r²SCAN shifted to the HSE06 gap gives orthorhombic CsBa2BiO5 in No. 71 a lowest photon energy with direct absorption coefficient α_dir ≥ 1 μm⁻¹ of 3.21 eV, a calculated absorption edge offset above E_g of 0.40 eV, a lowest photon energy with direct absorption coefficient α_dir ≥ 10 μm⁻¹ of 3.61 eV, a coefficient of direct absorption for 589 nm light of 0.00 per μm and an ideal solar cell efficiency for a 0.5 μm thick absorber with direct absorption only of 2.6 %.
DFT (r2SCAN) predicts that tetragonal WMnNi14 in No. 123 has a d_NN(Ni–Ni) of 2.46 Å, a shortest Mn–Ni bond length of 2.50 Å and a shortest W–Ni bond length of 2.50 Å.
DFT (r2SCAN) predicts that Co2PdPt in Cmmm has an imaginary part of the dielectric constant due to interband transitions at 3 eV of 13 and an imaginary part of the dielectric constant due to interband transitions at 5 eV of 5.9.
r²SCAN+U gives cubic LuNi2O4 in No. 227 a C_abs/V of a small sphere in water (400–700 nm) of 16 μm²/μm³ and a C_abs/V of a small sphere in water (700–1350 nm) of 13 μm²/μm³.
DFT (r2SCAN) predicts that hexagonal MnTa3S8 in No. 186 has a magnitude of the spin contribution to the manganese magnetic moment in the presence of SOC of 4.05 μ_B and a total spin moment (SOC included) of 4.78 μB per formula unit.
DFT (r2SCAN) gives orthorhombic Ba3Pd4Sn4 in No. 71 a real part of the relative permittivity at 633 nm of -8.0 and an imaginary permittivity ε″ at 633 nm of 11.
DFT (r2SCAN) gives hexagonal HfZnAl in No. 194 a calculated band-gap energy (incl. SOC) of 0.00 eV.
DFT (r2SCAN) predicts that Ag8Au2Zn3 in P-1 has an average volume per atom of 17 Å³ per atom.
r²SCAN+rVV10 gives orthorhombic PaI2Br in No. 44 a magnetic moment of 0.0 Bohr magnetons per atom.
DFT (r2SCAN) gives hexagonal Ti3SnN2 in No. 194 a DOS at the Fermi level (SOC included) of 0.60 per eV per atom.
DFT (r2SCAN) gives Sc4GeC2Bi in P-6m2 an average volume per atom of 18 Å³ per atom.
r²SCAN+rVV10 predicts that trigonal MnTi4S8 in No. 164 has a DOS at the Fermi level of 0.26 per eV per atom.